Computed values

| Compound | Case | Functional | Remark | ΔE_vac relative to the adsorbate-free surface [eV] |
|---|---|---|---|---|
| dried amorphous SiO2, with strained, exposed Si and 1.4 free OH per nm² | intact adsorbed HfCp(NMe2)3, coverage 0.69 per nm² | r²SCAN on r²SCAN+rVV10 geometries | one small patch, and a learned potential made the glass; the surface is metastable, as it has a lower form; partly dissociated, with a bond stretched by over 18% | -1.44 |